When W(CH3)2(CH) on W(110) is calculated with rev-vdW-DF2, the minimum W-W bond length between adsorbate and surface is 2.54 Å, the nearest surface W distance from adsorbate C is 2.18 Å, the nearest surface W distance from adsorbate H is 2.10 Å, the max. W-C bond length (adsorbate) is 2.15 Å and the C–H bond distance in the adsorbate is 1.15 Å.